Simulation summary

orthorhombic NbCoSi in Pnma was studied in DFT-PBEsol, where its volume equals 13.0 Å³ per atom.
A neutral niobium monovacancy (V(Nb)) (site 1 of 2) in tetragonal Nb₃WMo₄ in P4/mmm (pure-element reservoirs, 32-atom supercell) was studied in DFT-r2SCAN, where its formation energy equals 4.91 eV.